Calculated properties

CuAl2 (space group I4/mcm), Al on Cu's site paired with interstitial Cu, lowest such form found by PBEsol + dilute-defect thermodynamics (remark: not checked against measurements) -> apparent activation energy of defect formation at 300 °C in the perfectly stoichiometric compound 1.55 eV, apparent defect formation energy at 300 °C, 0.2 at.% excess Al 1.32 eV, apparent defect formation energy at 300 °C, 0.2 at.% excess Cu 1.78 eV
hexagonal Zr4Al3 (space group P6/mmm), Zr-on-Al antisite by RPBE + dilute-defect thermodynamics (remark: not checked against measurements) -> apparent activation energy of defect formation at 300 °C in the perfectly stoichiometric compound 1.42 eV, apparent defect formation energy at 300 °C, 0.2 at.% excess Al 2.84 eV, apparent defect formation energy at 300 °C, 0.2 at.% excess Zr 0.00 eV
tetragonal Re2Al (space group I4/mmm), Al-on-Re antisite by PBEsol + dilute-defect thermodynamics (remark: not checked against measurements) -> apparent activation energy of defect formation at 300 °C in the perfectly stoichiometric compound 1.41 eV, apparent defect formation energy at 300 °C, 0.2 at.% excess Al 0.00 eV, apparent defect formation energy at 300 °C, 0.2 at.% excess Re 2.82 eV
RuSi (space group Pm-3m), interstitial Si, Si-Si dumbbell on Si's site, oriented about ⟨02-1⟩ by RPBE + dilute-defect thermodynamics (remark: not checked against measurements) -> apparent activation energy of defect formation at 300 °C in the perfectly stoichiometric compound 5.93 eV, apparent defect formation energy at 300 °C, 0.2 at.% excess Ru 6.59 eV, apparent defect formation energy at 300 °C, 0.2 at.% excess Si 5.26 eV
Al2Y (space group Fd-3m), Y vacancy by PBEsol + dilute-defect thermodynamics (remark: the same calculation in r2SCAN missed its lab check on diffusion in compounds) -> apparent activation energy of defect formation at 300 °C in the perfectly stoichiometric compound 1.90 eV, apparent defect formation energy at 300 °C, 0.2 at.% excess Al 0.77 eV, apparent defect formation energy at 300 °C, 0.2 at.% excess Y 3.05 eV
cubic NiAl (space group Pm-3m), Ni self-interstitial, Ni-Ni split interstitial at an Ni site, axis close to ⟨101⟩ by RPBE + dilute-defect thermodynamics (remark: not checked against measurements) -> apparent activation energy of defect formation at 300 °C in the perfectly stoichiometric compound 3.60 eV, apparent defect formation energy at 300 °C, 0.2 at.% excess Al 4.21 eV, apparent defect formation energy at 300 °C, 0.2 at.% excess Ni 3.29 eV
orthorhombic Ni2Si (space group Pnma), Ni-on-Si antisite by PBEsol + dilute-defect thermodynamics (remark: not checked against measurements) -> apparent activation energy of defect formation at 300 °C in the perfectly stoichiometric compound 0.91 eV, apparent defect formation energy at 300 °C, 0.2 at.% excess Ni 0.00 eV, apparent defect formation energy at 300 °C, 0.2 at.% excess Si 3.30 eV
cubic Al2Lu (space group Fd-3m), Lu-on-Al antisite by r²SCAN + dilute-defect thermodynamics (remark: not checked against measurements) -> apparent activation energy of defect formation at 300 °C in the perfectly stoichiometric compound 1.71 eV, apparent defect formation energy at 300 °C, 0.2 at.% excess Al 3.42 eV, apparent defect formation energy at 300 °C, 0.2 at.% excess Lu 0.00 eV
cubic OsAl (space group Pm-3m), Os-on-Al antisite by RPBE + dilute-defect thermodynamics (remark: not checked against measurements; uses lower magnetic states in which it wasn't relaxed) -> apparent activation energy of defect formation at 300 °C in the perfectly stoichiometric compound 1.03 eV, apparent defect formation energy at 300 °C, 0.2 at.% excess Al 2.05 eV, apparent defect formation energy at 300 °C, 0.2 at.% excess Os 0.00 eV
trigonal Pd2Al3 (space group P-3m1), Al-on-Pd antisite by RPBE + dilute-defect thermodynamics (remark: not checked against measurements) -> apparent activation energy of defect formation at 300 °C in the perfectly stoichiometric compound 0.48 eV, apparent defect formation energy at 300 °C, 0.2 at.% excess Al -0.02 eV, apparent defect formation energy at 300 °C, 0.2 at.% excess Pd 1.31 eV
monoclinic Al8Mo3 (space group C2/m), Al-on-Mo antisite, site multiplicity 4, site symmetry m, β = 101° by RPBE + dilute-defect thermodynamics (remark: not checked against measurements) -> apparent activation energy of defect formation at 300 °C in the perfectly stoichiometric compound 1.87 eV, apparent defect formation energy at 300 °C, 0.2 at.% excess Al 0.00 eV, apparent defect formation energy at 300 °C, 0.2 at.% excess Mo 3.46 eV
Ni2Al3 (space group P-3m1), Al vacancy, site of multiplicity 1 and symmetry -3m. by PBEsol + dilute-defect thermodynamics (remark: the same calculation in r2SCAN missed its lab check on diffusion in compounds) -> apparent activation energy of defect formation at 300 °C in the perfectly stoichiometric compound 2.99 eV, apparent defect formation energy at 300 °C, 0.2 at.% excess Al 3.20 eV, apparent defect formation energy at 300 °C, 0.2 at.% excess Ni 2.64 eV
orthorhombic YSi (space group Cmcm), Si-on-Y antisite, lowest-energy configuration found by RPBE + dilute-defect thermodynamics (remark: not checked against measurements) -> apparent activation energy of defect formation at 300 °C in the perfectly stoichiometric compound 2.49 eV, apparent defect formation energy at 300 °C, 0.2 at.% excess Si -0.02 eV, apparent defect formation energy at 300 °C, 0.2 at.% excess Y 6.33 eV
Al5W (space group P6322), interstitial Al, Al-Al dumbbell on Al's site, lowest such form found by r²SCAN + dilute-defect thermodynamics (remark: not checked against measurements) -> apparent activation energy of defect formation at 300 °C in the perfectly stoichiometric compound 4.70 eV, apparent defect formation energy at 300 °C, 0.2 at.% excess Al 4.46 eV, apparent defect formation energy at 300 °C, 0.2 at.% excess W 5.00 eV
orthorhombic PdSi (space group Pnma), Si-on-Pd antisite by RPBE + dilute-defect thermodynamics (remark: not checked against measurements) -> apparent activation energy of defect formation at 300 °C in the perfectly stoichiometric compound 1.25 eV, apparent defect formation energy at 300 °C, 0.2 at.% excess Pd 2.75 eV, apparent defect formation energy at 300 °C, 0.2 at.% excess Si -0.01 eV
Ti5Si3 (space group P63/mcm), Ti on Si's site by PBEsol + dilute-defect thermodynamics (remark: not checked against measurements) -> apparent activation energy of defect formation at 300 °C in the perfectly stoichiometric compound 1.45 eV, apparent defect formation energy at 300 °C, 0.2 at.% excess Si 3.76 eV, apparent defect formation energy at 300 °C, 0.2 at.% excess Ti 0.00 eV